Relaxed structures from a DFT study of these cases:
- an O vacancy with added F near the interface of amorphous La2O3 on amorphous SiO2
- an O vacancy near the interface of amorphous La2O3 on amorphous SiO2

They can include metastable forms and reference structures, such as a clean host or a free molecule. Learned potentials proposed many of the starting structures, and made any amorphous part.

A periodic cell (FLa36O124Si35, charge -1), relaxed in r2SCAN:
196
Lattice="11 0 0 0 11 0 0 0 26.0342" pbc="T T T"
Si 1.343 3.881 0.048
La 4.885 10.44 0.07
O 5.701 8.087 0.234
O 0.933 8.194 0.32
La 1.31 0.845 0.474
O 7.384 10.823 0.509
La 8.7 2.975 0.744
O 9.948 0.41 0.785
O 2.716 3.34 0.802
O 0.103 3.269 0.89
La 10.304 6.45 0.88
O 2.987 10.421 1.077
La 2.796 7.012 1.384
O 6.101 3.279 1.48
O 8.789 4.974 2.136
O 5.37 10.573 2.396
O 0.882 6.089 2.546
La 7.233 9.028 2.478
O 9.507 8.283 2.551
La 6.468 5.357 2.716
O 8.61 2.026 2.799
O 1.235 0.864 2.889
O 4.099 5.694 2.897
La 10.021 0.03 3.287
La 2.754 3.767 3.306
La 6.32 1.59 3.427
O 2.72 8.262 3.375
La 3.129 10.621 3.47
O 3.974 2.004 3.893
O 6.342 7.522 3.939
La 9.652 3.884 4.165
La 0.198 7.56 4.192
O 6.94 3.984 4.38
O 7.868 10.3 4.373
O 1.018 3.606 4.819
La 4.038 7.127 4.948
O 0.262 9.819 4.923
O 10.066 1.659 5.046
O 3.657 4.853 5.604
O 10.11 5.734 5.613
La 1.216 1.456 5.803
O 6.279 1.54 5.761
O 1.822 7.323 6.027
O 2.904 10.689 6.01
La 7.368 8.45 6.106
La 5.548 3.688 6.281
La 8.381 0.981 6.445
F 6.822 6.012 6.517
La 1.451 5.093 6.705
O 5.178 8.27 6.813
La 1.246 9.345 7.068
O 8.54 3.138 7.547
O 1.603 2.786 7.691
O 9.047 7.976 7.743
O 7.381 10.266 7.667
La 4.798 10.53 7.707
O 10.627 0.294 7.771
La 8.892 5.631 7.772
O 5.036 1.798 8.407
O 5.52 4.557 8.594
O 10.944 5.137 8.562
O 2.764 9.649 8.66
O 2.765 5.555 8.823
La 10.658 2.711 9.099
La 4.715 6.817 9.081
La 9.313 9.85 9.171
La 6.979 2.865 9.345
La 3.352 3.12 9.296
O 5.167 9.187 9.846
O 8.949 1.369 10.095
O 8.457 4.646 10.086
La 1.12 6.081 10.419
O 0.086 8.565 10.532
O 1.147 3.67 10.671
O 2.643 1.232 10.804
La 2.843 9.85 10.872
O 3.169 7.268 11.13
O 6.083 6.629 11.169
O 8.507 9.837 11.437
O 4.161 3.807 11.591
O 6.537 2.405 11.68
La 6.356 8.897 11.704
La 8.005 5.373 12.109
La 8.557 1.148 12.277
O 4.799 10.571 12.448
La 2.01 2.576 12.469
Si 5.382 3.192 12.487
O 10.62 6.244 12.659
La 10.287 8.75 12.664
La 4.237 6.122 12.786
O 0.035 1.443 13.039
O 1.578 9.726 13.098
O 8.873 3.394 13.245
O 1.923 5.052 13.187
O 5.996 4.472 13.252
O 8.169 7.619 13.367
O 4.599 2.103 13.461
Si 4.741 0.492 13.742
Si 0.557 5.62 13.828
O 5.657 7.74 13.932
O 9.527 10.682 14.069
Si 10.626 0.784 14.473
Si 2.074 10.21 14.541
O 3.372 0.197 14.564
O 6.139 0.319 14.6
Si 7.12 7.746 14.603
Si 9.471 3.501 14.728
O 10.756 4.515 14.728
O 0.948 6.851 14.89
O 0.898 0.105 15.258
O 9.959 2.051 15.309
O 3.517 6.346 15.418
O 2.52 8.894 15.401
O 7.372 9.123 15.443
O 8.281 4.073 15.701
O 7.417 6.566 15.688
Si 2.221 7.357 15.741
Si 6.719 10.512 15.892
O 5.644 4.739 16.191
Si 7.242 5.122 16.356
Si 4.235 5.404 16.588
O 7.817 0.394 16.693
O 3.11 4.293 16.948
O 5.451 10.26 16.873
O 2.073 7.299 17.36
O 0.964 2.882 17.73
O 4.479 6.396 17.848
Si 8.284 1.149 18.033
O 7.601 5.164 17.955
O 9.892 1.325 18.132
O 7.564 2.592 18.17
Si 2.376 3.529 18.169
Si 3.33 7.415 18.394
Si 5.182 9.876 18.41
O 3.91 8.9 18.495
O 3.401 2.37 18.625
Si 10.752 2.547 18.758
O 9.758 3.826 18.917
Si 8.134 3.942 18.872
O 6.525 9.158 19.016
O 4.828 0.218 19.248
O 7.845 0.355 19.362
O 1.961 4.539 19.378
Si 3.759 1.294 19.775
O 2.872 6.937 19.841
Si 7.594 9.906 19.989
O 0.375 2.174 20.217
O 9.04 9.198 20.207
O 2.422 0.519 20.251
O 7.594 4.061 20.389
Si 2.511 5.527 20.532
O 4.396 2.15 20.998
Si 1.099 0.993 21.074
O 3.851 4.811 21.074
O 0.035 10.791 21.142
O 0.317 8.192 21.191
Si 10.245 9.398 21.301
O 6.81 10.092 21.379
O 1.485 5.924 21.731
Si 4.386 3.516 21.862
Si 7.442 3.803 21.971
Si 1.326 7.477 22.247
O 2.847 8.091 22.23
O 8.017 2.349 22.434
O 5.868 3.84 22.373
O 1.632 1.517 22.508
O 9.525 9.403 22.734
O 8.142 4.994 22.784
Si 6.29 10.077 22.876
O 4.735 9.683 23.07
O 3.471 3.321 23.18
Si 3.859 8.362 23.445
O 6.375 0.548 23.533
O 0.807 7.762 23.746
O 7.154 9.018 23.733
Si 7.566 1.635 23.837
Si 2.441 2.164 23.766
O 4.896 7.181 23.792
Si 8.738 8.691 23.927
O 8.98 7.116 23.977
Si 8.306 5.657 24.251
O 8.807 0.823 24.51
O 1.335 2.953 24.667
O 0.952 10.335 24.711
O 3.368 1.307 24.77
O 3.03 8.66 24.815
O 7.001 2.703 24.871
Si 1.326 8.823 24.939
O 6.861 5.939 24.97
O 9.222 4.877 25.27
Si 5.516 6.817 25.281
O 9.179 9.289 25.356
La 4.863 3.478 25.683
Si 8.828 10.821 25.842
O 1.351 5.454 25.883
O 4.536 5.76 25.998

A periodic cell (FLa36O124Si35, net moment 1 μB), relaxed in r2SCAN:
196
Lattice="11 0 0 0 11 0 0 0 26.0342" pbc="T T T"
Si 1.34 3.882 0.034
La 4.896 10.378 0.1
O 5.667 8.033 0.252
O 0.935 8.173 0.345
La 1.331 0.855 0.467
O 7.398 10.807 0.617
La 8.703 2.967 0.742
O 9.97 0.402 0.801
O 2.706 3.331 0.793
O 0.099 3.304 0.902
La 10.321 6.407 0.89
O 3.01 10.466 1.125
La 2.824 6.98 1.34
O 6.099 3.178 1.511
O 8.747 4.941 2.183
O 9.545 8.244 2.534
La 7.261 8.858 2.492
O 5.369 10.432 2.457
O 0.925 6.035 2.57
O 8.605 1.989 2.804
O 1.291 0.931 2.924
La 6.445 5.173 2.856
O 4.105 5.666 2.853
La 6.385 1.394 3.342
La 2.646 3.779 3.268
O 2.756 8.262 3.35
La 10.053 10.99 3.272
La 3.09 10.591 3.518
O 4.055 2.148 4.026
O 6.471 7.353 4.054
La 9.648 3.842 4.191
La 0.217 7.543 4.176
O 7.947 10.202 4.316
O 6.936 3.815 4.587
O 0.963 3.592 4.845
La 4.053 7.116 4.899
O 0.405 9.82 4.866
O 10.027 1.589 5.037
O 3.569 4.867 5.502
O 10.08 5.735 5.595
O 6.174 1.121 5.714
La 1.169 1.424 5.842
La 5.141 3.193 6.031
O 1.845 7.316 5.997
La 7.455 8.505 6.148
O 2.885 10.781 6.14
La 8.359 1.027 6.444
O 5.179 8.486 6.615
La 1.476 5.101 6.698
La 1.222 9.263 7.098
O 8.752 3.126 7.598
O 9.42 8.121 7.611
La 4.816 10.542 7.622
O 1.686 2.83 7.673
La 8.988 5.71 7.745
F 6.759 6.633 7.731
O 7.472 10.278 7.701
O 10.709 0.374 7.777
O 5.1 1.916 8.289
O 5.391 4.165 8.314
O 10.974 5.186 8.601
O 2.875 9.179 8.629
O 2.823 5.593 8.853
La 10.743 2.686 9.087
La 4.625 7.144 9.064
La 9.396 9.905 9.191
La 7.14 2.884 9.33
La 3.327 3.192 9.339
O 5.234 9.305 9.824
O 8.34 4.747 10.034
O 9.006 1.41 10.12
La 1.165 6.123 10.438
O 0.202 8.746 10.57
O 2.573 1.235 10.717
O 1.201 3.722 10.677
La 2.734 9.849 10.853
O 6.031 6.721 11.166
O 3.161 7.372 11.173
O 8.53 9.871 11.449
O 6.543 2.42 11.632
O 4.167 3.827 11.583
La 6.355 8.969 11.741
La 7.982 5.446 12.108
La 8.572 1.185 12.31
O 4.722 10.581 12.449
La 2.024 2.593 12.471
Si 5.401 3.209 12.46
O 10.63 6.298 12.627
La 10.303 8.806 12.703
La 4.251 6.165 12.791
O 0.052 1.496 13.052
O 1.583 9.798 13.112
O 8.869 3.45 13.225
O 6.018 4.496 13.212
O 1.916 5.081 13.163
O 4.619 2.121 13.434
O 8.172 7.652 13.369
Si 4.727 0.509 13.741
Si 0.556 5.666 13.807
O 5.668 7.764 13.942
O 9.545 10.732 14.074
Si 10.639 0.839 14.49
O 3.369 0.26 14.593
O 6.137 0.312 14.573
Si 7.131 7.774 14.617
Si 2.08 10.262 14.564
Si 9.461 3.557 14.716
O 10.74 4.576 14.708
O 0.954 6.905 14.856
O 0.9 0.155 15.281
O 9.951 2.107 15.297
O 3.508 6.378 15.41
O 2.523 8.936 15.404
O 7.39 9.154 15.443
O 8.268 4.108 15.689
O 7.431 6.596 15.698
Si 2.218 7.395 15.736
Si 6.718 10.535 15.891
O 5.635 4.781 16.174
Si 7.234 5.151 16.364
Si 4.223 5.435 16.585
O 7.813 0.435 16.673
O 3.102 4.32 16.943
O 5.46 10.275 16.878
O 2.061 7.325 17.352
O 0.954 2.916 17.73
O 4.466 6.426 17.845
Si 8.277 1.171 18.027
O 7.584 5.178 17.963
O 9.886 1.351 18.121
O 7.553 2.61 18.169
Si 2.37 3.554 18.166
Si 3.315 7.443 18.393
Si 5.171 9.898 18.416
O 3.893 8.93 18.485
O 3.391 2.388 18.613
Si 10.743 2.572 18.757
O 9.745 3.847 18.92
Si 8.122 3.956 18.88
O 6.499 9.176 19.049
O 4.819 0.244 19.245
O 7.841 0.363 19.347
O 1.97 4.558 19.384
Si 3.745 1.318 19.769
O 2.862 6.963 19.842
Si 7.573 9.933 20.008
O 2.409 0.538 20.244
O 0.362 2.189 20.215
O 9.011 9.215 20.248
O 7.584 4.054 20.401
Si 2.511 5.551 20.537
O 4.376 2.177 20.994
Si 1.086 1.007 21.068
O 3.85 4.842 21.096
O 0.294 8.207 21.217
O 0.021 10.806 21.151
Si 10.227 9.417 21.326
O 6.796 10.158 21.401
O 1.48 5.941 21.735
Si 4.379 3.536 21.867
Si 7.437 3.792 21.981
O 2.826 8.115 22.246
Si 1.31 7.487 22.259
O 5.864 3.838 22.389
O 1.621 1.523 22.506
O 8.002 2.331 22.451
O 8.157 4.97 22.797
O 9.525 9.428 22.772
Si 6.272 10.099 22.896
O 4.72 9.698 23.096
O 3.466 3.329 23.191
Si 3.848 8.37 23.453
O 6.351 0.556 23.594
O 7.14 9.033 23.746
Si 2.432 2.169 23.759
O 4.893 7.19 23.783
O 0.799 7.755 23.767
Si 7.556 1.636 23.862
Si 8.723 8.698 23.944
O 8.961 7.121 23.981
Si 8.302 5.655 24.254
O 8.777 0.819 24.567
O 1.316 2.95 24.666
O 3.35 1.313 24.775
O 3.028 8.649 24.841
O 0.952 10.324 24.75
O 7.015 2.725 24.889
O 6.85 5.92 24.962
Si 1.319 8.808 24.959
O 9.215 4.889 25.294
Si 5.499 6.782 25.263
O 9.148 9.279 25.39
La 4.863 3.439 25.679
O 1.358 5.456 25.876
O 4.502 5.713 25.938
Si 8.82 10.809 25.891

A periodic cell (FLa36O124Si35, net moment 1 μB), relaxed in r2SCAN:
196
Lattice="11 0 0 0 11 0 0 0 26.0342" pbc="T T T"
La 4.849 10.478 -0.001
Si 1.339 3.893 0.177
O 5.751 8.143 0.158
O 0.962 8.177 0.348
La 1.342 0.827 0.507
O 7.393 10.979 0.561
La 8.662 3.034 0.729
O 9.994 0.41 0.784
O 2.739 3.397 0.917
La 10.277 6.496 0.885
O 0.099 3.307 1.047
O 2.99 10.381 1.084
La 2.78 6.922 1.417
O 6.116 3.34 1.623
O 8.74 5.041 2.171
La 7.23 8.992 2.286
O 5.373 10.584 2.323
O 0.799 5.968 2.622
O 9.521 8.28 2.581
O 8.75 2.048 2.745
O 4.204 5.672 2.926
O 1.383 0.846 2.984
La 6.65 5.288 3.203
La 6.513 1.468 3.334
La 10.089 10.971 3.266
La 3.034 3.703 3.394
O 2.636 8.2 3.403
La 3.224 10.515 3.479
O 6.239 7.711 3.83
La 10.133 3.844 3.869
La 0.216 7.515 4.239
O 7.91 10.428 4.186
O 4.237 1.999 4.306
O 6.972 3.542 4.605
O 1.283 3.495 4.823
O 10.17 1.684 4.989
La 4.037 7.146 4.978
O 0.203 9.777 5.008
O 10.276 5.558 5.52
O 3.755 4.86 5.594
O 5.88 0.994 5.69
F 7.243 6.104 5.705
La 1.251 1.355 5.841
La 7.374 8.584 5.94
O 2.918 10.515 5.939
O 1.85 7.293 6.125
La 5.411 3.441 6.315
La 8.456 1.108 6.357
La 1.493 5.019 6.743
O 5.237 8.22 6.816
La 1.227 9.305 7.117
O 7.405 10.396 7.547
O 10.448 0.3 7.645
O 8.572 3.068 7.588
La 8.799 5.586 7.557
O 8.932 7.946 7.596
La 4.795 10.526 7.636
O 1.513 2.717 7.734
O 6.135 4.87 8.209
O 5.035 1.975 8.298
O 10.905 5.189 8.51
O 2.677 10.069 8.652
O 2.881 5.351 8.838
La 4.82 6.743 9.041
La 9.221 9.857 9.074
La 10.524 2.799 9.157
La 3.163 2.896 9.406
La 6.988 2.974 9.373
O 5.118 9.129 9.769
O 8.87 1.361 10.078
O 8.591 4.537 10.151
La 1.14 6.044 10.39
O 0.128 8.574 10.424
O 1.115 3.649 10.713
La 2.824 9.813 10.863
O 2.624 1.219 10.967
O 6.112 6.578 11.111
O 3.165 7.251 11.075
O 8.471 9.804 11.35
O 4.16 3.802 11.54
O 6.496 2.374 11.66
La 6.338 8.865 11.659
La 8.04 5.364 12.127
La 8.499 1.12 12.257
O 4.824 10.562 12.413
Si 5.357 3.18 12.467
La 1.954 2.597 12.596
O 10.634 6.256 12.638
La 10.276 8.751 12.571
La 4.232 6.111 12.763
O 10.997 1.409 13.008
O 1.548 9.665 13.063
O 8.836 3.357 13.234
O 5.981 4.461 13.22
O 1.936 5.075 13.163
O 8.165 7.646 13.336
O 4.562 2.1 13.441
Si 4.718 0.483 13.709
Si 0.561 5.622 13.813
O 5.658 7.729 13.875
O 9.489 10.644 14.019
Si 10.587 0.742 14.441
O 3.326 0.176 14.491
Si 2.044 10.167 14.502
O 6.093 0.327 14.602
O 10.777 4.453 14.646
Si 7.113 7.76 14.575
Si 9.463 3.471 14.705
O 0.939 6.81 14.914
O 0.863 0.06 15.214
O 9.94 2.016 15.283
O 3.52 6.324 15.414
O 2.515 8.865 15.367
O 7.319 9.133 15.432
O 7.42 6.568 15.642
O 8.308 4.092 15.685
Si 2.222 7.333 15.744
Si 6.697 10.535 15.895
O 5.661 4.742 16.186
Si 7.258 5.134 16.342
Si 4.248 5.398 16.595
O 7.826 0.421 16.654
O 5.46 10.311 16.919
O 3.135 4.279 16.971
O 2.086 7.297 17.362
O 0.978 2.881 17.752
O 4.492 6.404 17.843
O 7.624 5.193 17.938
Si 8.286 1.179 18
O 9.894 1.347 18.132
O 7.574 2.627 18.139
Si 2.38 3.545 18.2
Si 3.343 7.421 18.397
Si 5.17 9.904 18.448
O 3.909 8.912 18.488
O 3.398 2.404 18.712
Si 10.754 2.563 18.774
O 9.764 3.846 18.92
Si 8.142 3.968 18.863
O 6.502 9.182 19.075
O 4.794 0.228 19.304
O 7.821 0.389 19.319
O 1.935 4.582 19.373
Si 3.745 1.315 19.852
O 2.898 6.948 19.851
Si 7.579 9.97 20.006
O 0.362 2.204 20.245
O 2.405 0.551 20.338
O 9.023 9.271 20.261
O 7.592 4.083 20.381
Si 2.486 5.552 20.54
Si 1.081 1.05 21.142
O 4.386 2.153 21.09
O 3.787 4.798 21.119
O 0.288 8.248 21.221
O 0.013 10.853 21.24
Si 10.225 9.457 21.356
O 6.81 10.233 21.394
O 1.454 5.969 21.727
Si 4.369 3.539 21.924
Si 7.427 3.851 21.965
O 2.817 8.146 22.218
Si 1.303 7.515 22.254
O 5.858 3.912 22.377
O 7.978 2.393 22.456
O 1.608 1.608 22.575
O 8.151 5.03 22.784
O 9.518 9.429 22.797
Si 6.262 10.15 22.874
O 4.705 9.754 23.049
O 3.494 3.353 23.282
Si 3.85 8.412 23.411
O 6.347 0.594 23.598
O 4.913 7.246 23.728
O 7.114 9.067 23.714
Si 2.437 2.211 23.844
O 0.809 7.767 23.771
Si 7.533 1.694 23.863
Si 8.684 8.734 23.962
O 8.914 7.159 24.06
Si 8.264 5.678 24.262
O 8.797 0.909 24.537
O 3.346 1.315 24.838
O 1.338 2.961 24.8
O 3.043 8.684 24.804
O 0.946 10.331 24.765
O 6.963 2.76 24.903
O 6.788 5.897 24.948
Si 1.342 8.819 24.962
Si 5.494 6.868 25.228
O 9.193 4.917 25.294
O 9.083 9.342 25.405
La 4.903 3.608 25.792
O 4.438 5.866 25.918
Si 8.823 10.901 25.859
O 1.322 5.459 25.963

A periodic cell (FLa36O124Si35, net moment 1 μB), relaxed in r2SCAN:
196
Lattice="11 0 0 0 11 0 0 0 26.0342" pbc="T T T"
Si 1.358 3.875 0.068
La 4.907 10.451 0.051
O 5.713 8.097 0.25
O 0.943 8.191 0.333
La 1.323 0.838 0.48
O 7.396 10.832 0.515
La 8.715 2.962 0.747
O 9.957 0.415 0.802
O 2.735 3.337 0.817
O 0.118 3.279 0.925
La 10.336 6.432 0.868
O 3.018 10.431 1.094
La 2.817 7.032 1.385
O 6.1 3.268 1.498
O 8.806 4.986 2.147
O 5.397 10.585 2.41
La 7.255 9.035 2.465
O 0.906 6.101 2.552
O 9.552 8.371 2.615
La 6.486 5.34 2.717
O 8.629 2.018 2.817
O 1.252 0.831 2.926
O 4.123 5.715 2.914
La 10.036 0.019 3.299
La 2.79 3.79 3.3
La 6.342 1.589 3.446
O 2.742 8.282 3.395
La 3.177 10.625 3.456
O 6.39 7.515 3.924
O 3.976 2.01 3.951
La 9.69 3.895 4.151
La 0.23 7.573 4.198
O 6.941 3.94 4.392
O 7.888 10.323 4.386
O 1.04 3.634 4.797
La 4.089 7.139 4.944
O 0.301 9.822 5.038
O 10.101 1.671 5.062
O 3.673 4.88 5.62
O 10.136 5.754 5.611
La 1.265 1.479 5.755
O 6.248 1.469 5.829
O 1.855 7.356 6.054
La 7.446 8.432 6.077
O 2.955 10.713 6.112
La 5.54 3.683 6.28
La 8.403 0.998 6.438
F 6.853 5.993 6.491
La 1.452 5.11 6.696
O 5.277 8.315 6.75
La 1.35 9.361 7.081
O 8.561 3.133 7.575
La 4.937 10.626 7.587
O 1.648 2.801 7.651
O 7.419 10.28 7.67
O 10.717 0.308 7.823
La 8.906 5.639 7.783
O 9.085 7.981 7.798
O 5.059 1.811 8.444
O 5.472 4.576 8.577
O 10.948 5.111 8.567
O 3.069 9.183 8.667
O 2.743 5.555 8.839
La 4.626 6.861 9.044
La 10.707 2.652 9.063
La 9.352 9.88 9.183
La 3.364 3.14 9.279
La 6.991 2.92 9.357
O 4.984 9.318 9.8
O 8.964 1.392 10.102
O 8.388 4.742 10.095
La 1.111 6.036 10.438
O 0.214 8.797 10.573
O 2.513 1.175 10.739
O 1.157 3.671 10.658
La 2.658 9.841 10.928
O 6.026 6.73 11.149
O 3.122 7.27 11.162
O 8.447 9.835 11.425
O 4.129 3.788 11.578
O 6.513 2.389 11.675
La 6.296 8.927 11.728
La 7.973 5.422 12.129
La 8.55 1.179 12.276
La 1.991 2.567 12.452
Si 5.357 3.183 12.474
O 4.682 10.541 12.469
O 10.585 6.294 12.656
La 10.254 8.798 12.692
La 4.196 6.13 12.8
O 0.031 1.456 13.059
O 8.855 3.425 13.227
O 5.965 4.481 13.216
O 1.872 5.064 13.153
O 1.542 9.744 13.152
O 8.116 7.677 13.35
O 4.569 2.093 13.443
Si 4.687 0.484 13.755
Si 0.524 5.649 13.821
O 5.625 7.782 13.914
O 9.505 10.703 14.066
Si 10.601 0.806 14.493
O 3.326 0.233 14.604
O 6.099 0.297 14.582
Si 7.084 7.776 14.606
Si 2.04 10.231 14.597
Si 9.439 3.528 14.72
O 10.717 4.55 14.719
O 0.935 6.874 14.88
O 0.852 0.118 15.301
O 9.921 2.077 15.302
O 3.492 6.356 15.418
O 2.499 8.912 15.438
O 7.346 9.137 15.462
O 8.243 4.088 15.684
O 7.383 6.571 15.658
Si 2.199 7.368 15.757
Si 6.685 10.529 15.902
O 5.616 4.751 16.182
Si 7.212 5.135 16.354
Si 4.208 5.412 16.595
O 7.782 0.426 16.684
O 5.422 10.277 16.884
O 3.085 4.302 16.954
O 2.052 7.295 17.372
O 0.947 2.891 17.741
O 4.461 6.407 17.848
O 7.58 5.178 17.948
Si 8.257 1.166 18.035
O 9.867 1.344 18.126
O 7.537 2.608 18.181
Si 2.359 3.535 18.181
Si 3.312 7.422 18.405
Si 5.162 9.885 18.424
O 3.89 8.908 18.501
O 3.391 2.379 18.631
Si 10.729 2.56 18.764
O 9.736 3.841 18.917
Si 8.113 3.96 18.877
O 6.508 9.166 19.021
O 4.811 0.224 19.265
O 7.828 0.359 19.358
O 1.952 4.542 19.393
Si 3.743 1.305 19.785
O 2.862 6.941 19.853
Si 7.584 9.911 19.991
O 0.347 2.184 20.225
O 9.034 9.208 20.214
O 2.402 0.536 20.259
O 7.578 4.083 20.398
Si 2.503 5.532 20.544
O 4.381 2.159 21.011
Si 1.08 1.008 21.082
O 3.844 4.819 21.091
O 0.324 8.207 21.199
O 0.019 10.804 21.159
Si 10.241 9.405 21.306
O 6.806 10.092 21.387
O 1.48 5.931 21.745
Si 4.378 3.524 21.874
Si 7.434 3.813 21.979
O 2.854 8.093 22.247
Si 1.328 7.486 22.254
O 8.014 2.359 22.441
O 5.861 3.841 22.392
O 1.619 1.531 22.518
O 9.527 9.393 22.744
O 8.136 5 22.8
Si 6.3 10.071 22.888
O 4.746 9.682 23.104
O 3.468 3.327 23.2
Si 3.866 8.357 23.461
O 6.394 0.54 23.554
O 7.162 9.008 23.745
Si 7.578 1.639 23.844
Si 2.438 2.165 23.774
O 4.902 7.175 23.815
O 0.81 7.77 23.756
Si 8.746 8.686 23.941
O 8.993 7.112 24.019
Si 8.312 5.652 24.269
O 8.825 0.84 24.524
O 1.336 2.943 24.695
O 0.961 10.338 24.737
O 3.369 1.304 24.776
O 3.037 8.657 24.834
O 7.011 2.701 24.887
Si 1.333 8.822 24.948
O 6.872 5.934 25.002
O 9.232 4.863 25.284
Si 5.53 6.82 25.301
O 9.189 9.296 25.368
La 4.878 3.485 25.673
Si 8.842 10.828 25.847
O 1.367 5.45 25.899
O 4.553 5.765 26.031

A periodic cell (FLa36O124Si35, charge +1), relaxed in r2SCAN:
196
Lattice="11 0 0 0 11 0 0 0 26.0342" pbc="T T T"
O 4.584 5.766 0.036
La 4.936 10.458 0.021
Si 1.381 3.863 0.072
O 5.731 8.104 0.256
O 0.946 8.182 0.333
La 1.346 0.823 0.466
O 7.415 10.836 0.518
La 8.733 2.949 0.737
O 9.974 0.423 0.802
O 2.756 3.317 0.818
La 10.377 6.393 0.833
O 0.133 3.303 0.945
O 3.049 10.415 1.085
La 2.836 7.062 1.377
O 6.088 3.261 1.51
O 8.822 4.997 2.136
O 5.424 10.612 2.416
O 0.929 6.11 2.546
La 7.281 9.053 2.462
La 6.498 5.347 2.692
O 9.588 8.459 2.675
O 8.639 2.025 2.829
O 1.283 0.816 2.934
O 4.145 5.749 2.927
La 10.062 0.014 3.291
La 2.829 3.829 3.272
La 6.367 1.607 3.443
O 2.739 8.3 3.407
La 3.217 10.624 3.427
O 6.433 7.512 3.92
O 3.974 2.054 4.044
La 9.738 3.92 4.118
La 0.261 7.591 4.194
O 6.928 3.947 4.399
O 7.906 10.351 4.398
O 1.081 3.692 4.769
La 4.122 7.168 4.941
O 10.172 1.702 5.046
O 0.305 9.824 5.109
O 10.147 5.769 5.609
La 1.348 1.536 5.677
O 3.693 4.935 5.655
O 6.26 1.434 5.872
O 1.875 7.403 6.108
La 7.492 8.418 6.064
O 2.982 10.723 6.093
La 5.524 3.679 6.256
La 8.486 0.99 6.406
F 6.806 6 6.57
La 1.466 5.133 6.703
O 5.323 8.374 6.689
La 1.389 9.419 7.067
La 5.043 10.748 7.389
O 1.671 2.803 7.627
O 8.617 3.1 7.587
O 7.466 10.307 7.668
La 8.923 5.621 7.781
O 9.061 7.959 7.844
O 10.73 0.281 7.852
O 5.053 1.792 8.468
O 5.45 4.535 8.588
O 10.963 5.108 8.578
O 3.398 9.169 8.786
O 2.758 5.535 8.859
La 4.672 6.74 8.998
La 10.729 2.616 9.052
La 9.349 9.871 9.194
La 7.017 2.877 9.337
La 3.355 3.106 9.294
O 4.628 9.37 9.592
O 8.973 1.386 10.126
O 8.351 4.738 10.078
La 1.113 6.008 10.46
O 0.229 8.847 10.601
O 1.149 3.663 10.666
O 2.447 1.159 10.764
La 2.536 9.858 11.003
O 6.016 6.768 11.093
O 3.111 7.284 11.178
O 8.381 9.819 11.431
O 4.095 3.795 11.581
O 6.5 2.408 11.654
La 6.268 8.898 11.75
La 7.962 5.404 12.116
La 8.531 1.183 12.293
O 4.673 10.54 12.43
La 1.962 2.583 12.481
Si 5.338 3.191 12.458
O 10.546 6.301 12.668
La 10.202 8.793 12.722
La 4.149 6.129 12.813
O 0.017 1.447 13.069
O 1.838 5.086 13.138
O 8.846 3.427 13.22
O 5.943 4.496 13.191
O 1.49 9.72 13.189
O 8.055 7.682 13.325
O 4.56 2.088 13.421
Si 4.673 0.477 13.729
Si 0.494 5.661 13.83
O 5.589 7.801 13.894
O 9.495 10.695 14.073
Si 10.585 0.804 14.506
O 3.304 0.222 14.563
O 6.078 0.28 14.562
Si 7.044 7.776 14.605
Si 2.015 10.227 14.622
Si 9.42 3.53 14.72
O 10.706 4.543 14.717
O 0.912 6.882 14.885
O 0.838 0.129 15.319
O 9.891 2.075 15.298
O 3.467 6.354 15.415
O 7.323 9.136 15.449
O 2.482 8.913 15.458
O 7.344 6.569 15.645
O 8.219 4.098 15.668
Si 2.177 7.367 15.771
Si 6.663 10.529 15.898
O 5.59 4.746 16.168
Si 7.183 5.132 16.352
Si 4.185 5.406 16.595
O 7.761 0.428 16.674
O 3.062 4.296 16.947
O 5.402 10.272 16.878
O 2.035 7.286 17.383
O 0.93 2.89 17.741
O 4.446 6.402 17.843
O 7.557 5.172 17.941
Si 8.241 1.163 18.03
O 9.85 1.344 18.115
O 7.518 2.604 18.177
Si 2.344 3.53 18.182
Si 3.302 7.417 18.411
Si 5.15 9.882 18.423
O 3.879 8.904 18.497
O 3.38 2.378 18.631
Si 10.711 2.558 18.763
O 9.715 3.838 18.915
Si 8.093 3.955 18.875
O 6.498 9.162 19.017
O 4.801 0.222 19.26
O 7.82 0.349 19.351
O 1.944 4.541 19.393
Si 3.735 1.304 19.784
O 2.862 6.937 19.861
Si 7.578 9.902 19.987
O 0.332 2.181 20.223
O 9.027 9.199 20.218
O 2.393 0.536 20.259
O 7.557 4.078 20.397
Si 2.499 5.525 20.547
O 4.376 2.153 21.012
Si 1.068 1.007 21.078
O 3.839 4.812 21.094
O 0.331 8.207 21.199
O 0.01 10.802 21.158
Si 10.24 9.398 21.303
O 6.799 10.085 21.386
O 1.478 5.925 21.749
Si 4.374 3.517 21.875
Si 7.424 3.811 21.979
Si 1.332 7.481 22.252
O 2.863 8.081 22.257
O 8.01 2.358 22.444
O 5.854 3.833 22.407
O 1.609 1.528 22.518
O 9.538 9.381 22.748
O 8.127 5 22.8
Si 6.311 10.054 22.89
O 4.759 9.666 23.131
O 3.464 3.322 23.205
Si 3.874 8.338 23.471
O 6.41 0.52 23.569
O 7.175 8.988 23.744
Si 7.586 1.631 23.844
Si 2.437 2.153 23.768
O 4.908 7.155 23.834
O 0.813 7.762 23.757
Si 8.76 8.674 23.946
O 9.011 7.1 24.043
Si 8.321 5.641 24.269
O 8.843 0.845 24.526
O 1.339 2.921 24.71
O 0.972 10.328 24.743
O 3.372 1.29 24.769
O 3.041 8.638 24.845
O 7.017 2.684 24.899
Si 1.339 8.81 24.944
O 6.889 5.925 25.021
O 9.245 4.837 25.272
Si 5.549 6.818 25.317
O 9.2 9.294 25.372
La 4.892 3.491 25.649
Si 8.861 10.829 25.844
O 1.407 5.438 25.896
